Zn$_2$CdSe$_3$ (P31m) by Stillinger-Weber (force field) → volume 24.3 Å³/atom
AlCoCu (P$\bar{6}$2m) by DFT-r2SCAN → volume 12.0 Å³/atom
La$_2$SeF$_2$Cl$_2$ (R$\bar{3}$m) by vdW-DF2 → volume 24.4 Å³/atom
Rh$_2$Ru (I4/mmm) by PET-OMAD-S (machine-learned potential) → volume 13.4 Å³/atom
Zn4Se5O3 (P-43m) by MACE-MPA-0 (machine-learned potential) → volume 17.3 Å³/atom
Al$_2$Ag$_3$Au$_3$ (P$\bar{6}$2m) by DFT-PBEsol → volume 16.5 Å³/atom
Ga2NbPO8 (P-4) by DFT-PBEsol → volume 18.3 Å³/atom
Bi$_2$Mn$_2$Ca (P2$_1$/m) by DFT-HSE06 (remark: not the ground state) → volume 28.0 Å³/atom